Calculated properties

Q: What does r2SCAN give for an In atom (bonded to 5 O; 3.41 Å from the defect) at interstitial H (charge -1; as a hydroxyl; nearest metals Zn at 2.0 Å, Zn at 2.3 Å, Zn at 2.5 Å, Zn at 2.5 Å and Zn at 2.8 Å) in amorphous InZnO_x (In/Zn = 1/5) (remark: such values missed their lab check, which had only other elements; a learned potential made the glass; it may ionize in a larger cell; metals trap two of the electrons, and in HSE06 such forms are almost never as stable as charge +1)?
A: The ¹¹⁵In nuclear quadrupole coupling constant (C_Q) is -125 MHz and the asymmetry parameter η of the electric field gradient tensor is 0.61.

Q: What does LAK on r2SCAN geometries give for an In atom (bonded to 6 O at 2.14 to 2.26 Å) in amorphous In-Zn oxide (In:Zn = 1:1) (defect-free, quenched sample 5) (remark: such values missed their lab check, which had only other elements; a learned potential made the glass)?
A: The ¹¹⁵In nuclear quadrupole coupling constant (C_Q) is -80 MHz.

Task: estimate the HSE06 on r2SCAN geometries result for an In atom (bonded to 5 O; 3.70 Å from the defect) at interstitial H (charge -1; as H on metal; nearest metals Zn at 1.6 Å, In at 1.9 Å, In at 2.3 Å, Zn at 3.0 Å and Zn at 3.5 Å) in amorphous indium gallium zinc oxide with an atomic ratio of In:Ga:Zn = 3:1:1 (remark: such values missed their lab check, which had only other elements; a learned potential made the glass; usually not the lowest form at this charge).
Answer: ¹¹⁵In nuclear quadrupole coupling constant (C_Q) 307 MHz

Task: estimate the r2SCAN with semicore states result for an In atom (bonded to 6 O at 2.13 to 2.38 Å) in amorphous InGaO_x (In/Ga = 2/1) (melt-quench model no. 3, without defects) (remark: such values missed their lab check, which had only other elements; a learned potential made the glass).
Answer: ¹¹⁵In nuclear quadrupole coupling constant (C_Q) -91 MHz

Q: What does r2SCAN with semicore states give for an In atom (bonded to 6 O at 2.03 to 2.48 Å) in amorphous In-Zn oxide (In:Zn = 5:1) (defect-free, quenched sample 5) (remark: such values missed their lab check, which had only other elements; a learned potential made the glass)?
A: The ¹¹⁵In nuclear quadrupole coupling constant (C_Q) is -340 MHz.

Task: estimate the r2SCAN result for an In atom (bonded to 5 O; to 4 O without the defect; 3.32 Å from the defect) at interstitial H (charge -1; as a hydroxyl; nearest metals Ga at 2.3 Å, In at 2.6 Å, In at 2.8 Å, Ga at 3.0 Å and In at 3.3 Å) in amorphous InGaO_x (In/Ga = 3/1) (remark: such values missed their lab check, which had only other elements; a learned potential made the glass; the structure isn't a minimum in HSE06; it may ionize in a larger cell; metals trap two of the electrons, and in HSE06 such forms are almost never as stable as charge +1; includes a lasting rearrangement of the glass).
Answer: ¹¹⁵In nuclear quadrupole coupling constant (C_Q) -129 MHz and asymmetry parameter η of the electric field gradient tensor 0.67

Q: What does HSE06 on r2SCAN geometries give for an In atom (bonded to 6 O; 2.65 Å from the defect) at interstitial H (charge +1; as a hydroxyl; nearest metals Zn at 2.3 Å, Zn at 2.5 Å, In at 2.7 Å, In at 2.7 Å and In at 2.7 Å) in amorphous InZnO_x (In/Zn = 1/2) (remark: such values missed their lab check, which had only other elements; a learned potential made the glass)?
A: The ¹¹⁵In nuclear quadrupole coupling constant (C_Q) is -218 MHz.

Q: What does r2SCAN give for an In atom (bonded to 5 O; 3.74 Å from the defect) at interstitial H (charge -1; as H on metal; nearest metals Ga at 1.6 Å, Zn at 2.4 Å, Ga at 2.8 Å, Zn at 2.9 Å and Ga at 3.0 Å) in amorphous indium gallium zinc oxide with an atomic ratio of In:Ga:Zn = 1:4:1 (remark: such values missed their lab check, which had only other elements; a learned potential made the glass; usually not the lowest form at this charge)?
A: The ¹¹⁵In nuclear quadrupole coupling constant (C_Q) is -270 MHz and the asymmetry parameter η of the electric field gradient tensor is 0.84.

Task: estimate the r2SCAN result for an In atom (bonded to 5 O; 2.13 Å from the defect) at an O vacancy (charge +2; the missing O was bonded to 2 In and 1 Ga; nearest metals In at 2.1 Å, In at 2.7 Å, Ga at 3.0 Å, Ga at 3.0 Å and Ga at 3.2 Å) in amorphous InGaO_x (In/Ga = 1/1) (remark: such values missed their lab check, which had only other elements; a learned potential made the glass; includes a lasting rearrangement of the glass).
Answer: ¹¹⁵In nuclear quadrupole coupling constant (C_Q) 322 MHz and asymmetry parameter η of the electric field gradient tensor 0.62

Q: What does r2SCAN with semicore states give for an In atom (bonded to 6 O at 2.14 to 2.26 Å) in amorphous InZnO_x (In/Zn = 2/1) (melt-quench model no. 3, without defects) (remark: such values missed their lab check, which had only other elements; a learned potential made the glass)?
A: The ¹¹⁵In nuclear quadrupole coupling constant (C_Q) is 186 MHz.

Task: estimate the LAK on r2SCAN geometries result for an In atom (bonded to 6 O; 2.63 Å from the defect) at interstitial H (charge -1; as a hydroxyl; nearest metals Zn at 2.6 Å, Zn at 2.6 Å, In at 2.6 Å, In at 2.8 Å and In at 2.8 Å) in amorphous indium gallium zinc oxide with an atomic ratio of In:Ga:Zn = 2:1:3 (remark: such values missed their lab check, which had only other elements; a learned potential made the glass; it may ionize in a larger cell; metals trap two of the electrons, and in HSE06 such forms are almost never as stable as charge +1; includes a lasting rearrangement of the glass).
Answer: ¹¹⁵In nuclear quadrupole coupling constant (C_Q) 146 MHz

Task: estimate the r2SCAN result for an In atom (bonded to 6 O; 2.63 Å from the defect) at interstitial H (charge -1; as a hydroxyl; nearest metals In at 2.4 Å, In at 2.6 Å, In at 2.6 Å, In at 2.9 Å and In at 2.9 Å) in amorphous In2O3 (a-In2O3) (remark: such values missed their lab check, which had only other elements; a learned potential made the glass; it may ionize in a larger cell; metals trap two of the electrons, and in HSE06 such forms are almost never as stable as charge +1; includes a lasting rearrangement of the glass).
Answer: ¹¹⁵In nuclear quadrupole coupling constant (C_Q) -320 MHz and asymmetry parameter η of the electric field gradient tensor 0.53

Q: What does HSE06 on r2SCAN geometries give for an In atom (bonded to 6 O; to 5 O without the defect; 3.09 Å from the defect) at an O vacancy (charge +2; the missing O was bonded to 1 Ga and 3 Zn; nearest metals Ga at 1.8 Å, Zn at 2.0 Å, Zn at 2.3 Å, Zn at 2.5 Å and Ga at 2.9 Å) in amorphous indium gallium zinc oxide with an atomic ratio of In:Ga:Zn = 1:1:4 (remark: such values missed their lab check, which had only other elements; a learned potential made the glass)?
A: The ¹¹⁵In nuclear quadrupole coupling constant (C_Q) is 295 MHz.

Q: What does r2SCAN with semicore states give for an In atom (bonded to 5 O at 2.06 to 2.28 Å) in amorphous indium gallium zinc oxide with an atomic ratio of In:Ga:Zn = 5:1:6 (melt-quench model no. 5, without defects) (remark: such values missed their lab check, which had only other elements; a learned potential made the glass)?
A: The ¹¹⁵In nuclear quadrupole coupling constant (C_Q) is 212 MHz.

Task: estimate the HSE06 on r2SCAN geometries result for an In atom (bonded to 6 O; 3.88 Å from the defect) at an O vacancy holding two H (charge +2; as one H on metal and a hydroxyl; the missing O was bonded to 1 In and 2 Zn; nearest metals Zn at 1.9 Å, Zn at 2.0 Å, In at 2.1 Å, In at 3.3 Å and Ga at 3.4 Å) in amorphous indium gallium zinc oxide with an atomic ratio of In:Ga:Zn = 3:1:2 (remark: such values missed their lab check, which had only other elements; a learned potential made the glass).
Answer: ¹¹⁵In nuclear quadrupole coupling constant (C_Q) -119 MHz

Task: estimate the LAK on r2SCAN geometries result for an In atom (bonded to 6 O; to 5 O without the defect; 2.86 Å from the defect) at interstitial H (charge -1; as a hydroxyl; nearest metals Ga at 2.4 Å, Ga at 2.8 Å, Zn at 2.8 Å, In at 2.9 Å and In at 3.1 Å) in amorphous indium gallium zinc oxide with an atomic ratio of In:Ga:Zn = 2:3:1 (remark: such values missed their lab check, which had only other elements; a learned potential made the glass; it may ionize in a larger cell; metals trap two of the electrons, and in HSE06 such forms are almost never as stable as charge +1; includes a lasting rearrangement of the glass).
Answer: ¹¹⁵In nuclear quadrupole coupling constant (C_Q) 82 MHz

Task: estimate the r2SCAN result for an In atom (bonded to 6 O; 2.62 Å from the defect) at interstitial H (charge +1; as a hydroxyl; nearest metals Zn at 2.5 Å, Zn at 2.5 Å, In at 2.6 Å, In at 2.7 Å and In at 2.8 Å) in amorphous indium gallium zinc oxide with an atomic ratio of In:Ga:Zn = 1:3:2 (remark: such values missed their lab check, which had only other elements; a learned potential made the glass; the sign means little, as η is near 1).
Answer: ¹¹⁵In nuclear quadrupole coupling constant (C_Q) 141 MHz and asymmetry parameter η of the electric field gradient tensor 0.99

Task: estimate the r2SCAN with semicore states result for an In atom (bonded to 6 O at 2.10 to 2.32 Å) in amorphous indium gallium zinc oxide with an atomic ratio of In:Ga:Zn = 1:2:1 (melt-quench model no. 5, without defects) (remark: such values missed their lab check, which had only other elements; a learned potential made the glass).
Answer: ¹¹⁵In nuclear quadrupole coupling constant (C_Q) 259 MHz

Task: estimate the HSE06 on r2SCAN geometries result for an In atom (bonded to 5 O; 3.35 Å from the defect) at interstitial H (charge +1; as a hydroxyl; nearest metals Ga at 2.6 Å, In at 2.6 Å, In at 2.8 Å, In at 3.0 Å and In at 3.3 Å) in amorphous indium gallium zinc oxide with an atomic ratio of In:Ga:Zn = 4:1:1 (remark: such values missed their lab check, which had only other elements; a learned potential made the glass; the structure isn't a minimum in HSE06; includes a lasting rearrangement of the glass).
Answer: ¹¹⁵In nuclear quadrupole coupling constant (C_Q) -352 MHz

Q: What does HSE06 on r2SCAN geometries give for an In atom (bonded to 6 O; 3.84 Å from the defect) at an O vacancy (charge 0; the missing O was bonded to 3 In and 1 Zn; nearest metals Zn at 1.7 Å, In at 2.0 Å, In at 2.2 Å, In at 2.8 Å and Zn at 3.0 Å) in amorphous In-Ga-Zn oxide (In:Ga:Zn = 5:1:3) (remark: such values missed their lab check, which had only other elements; a learned potential made the glass; it may ionize in a larger cell)?
A: The ¹¹⁵In nuclear quadrupole coupling constant (C_Q) is -207 MHz.

Q: What does LAK on r2SCAN geometries give for an In atom (bonded to 6 O; 2.71 Å from the defect) at interstitial H (charge -1; as a hydroxyl; nearest metals Zn at 2.5 Å, In at 2.6 Å, In at 2.7 Å, In at 2.7 Å and In at 2.7 Å) in a-InGaZnO4 (cooling rate 3 K/ps) (remark: such values missed their lab check, which had only other elements; a learned potential made the glass; metals trap two of the electrons, and in HSE06 such forms are almost never as stable as charge +1; includes a lasting rearrangement of the glass)?
A: The ¹¹⁵In nuclear quadrupole coupling constant (C_Q) is -232 MHz.

Q: What does HSE06 on r2SCAN geometries give for an In atom (bonded to 5 O; to 6 O without the defect; 3.82 Å from the defect) at interstitial H (charge +1; as a hydroxyl; nearest metals Zn at 2.5 Å, In at 2.8 Å, In at 2.9 Å, In at 3.0 Å and In at 3.0 Å) in amorphous indium gallium zinc oxide with an atomic ratio of In:Ga:Zn = 10:1:1 (remark: such values missed their lab check, which had only other elements; a learned potential made the glass; the structure isn't a minimum in HSE06; includes a lasting rearrangement of the glass; the sign means little, as η is near 1)?
A: The ¹¹⁵In nuclear quadrupole coupling constant (C_Q) is -283 MHz.

Task: estimate the r2SCAN result for an In atom (neighbours O at 2.10, 2.10, 2.14 and 2.16 Å; H at 1.86 Å; nearest metal In at 3.10 Å; 1.86 Å from the defect) at interstitial H (charge -1; as H on metal; nearest metals In at 1.9 Å, In at 2.0 Å, Ga at 3.2 Å, Ga at 3.2 Å and In at 3.5 Å) in amorphous InGaO_x (In/Ga = 1/2) (remark: such values missed their lab check, which had only other elements; a learned potential made the glass; usually not the lowest form at this charge; includes a lasting rearrangement of the glass).
Answer: ¹¹⁵In nuclear quadrupole coupling constant (C_Q) -214 MHz and asymmetry parameter η of the electric field gradient tensor 0.62

Task: estimate the r2SCAN result for an In atom (bonded to 6 O; 3.65 Å from the defect) at an O vacancy with one H 3.4 Å away (charge -1; as H on metal; the missing O was bonded to 3 In and 1 Zn; the metals nearest to the vacant site are Ga at 1.6 Å, In at 1.7 Å, In at 2.4 Å, Zn at 3.0 Å and In at 3.6 Å) in amorphous indium gallium zinc oxide with an atomic ratio of In:Ga:Zn = 2:1:1 (remark: such values missed their lab check, which had only other elements; a learned potential made the glass; metals trap two of the electrons, and in HSE06 such forms are almost never as stable as charge +1).
Answer: ¹¹⁵In nuclear quadrupole coupling constant (C_Q) -124 MHz and asymmetry parameter η of the electric field gradient tensor 0.78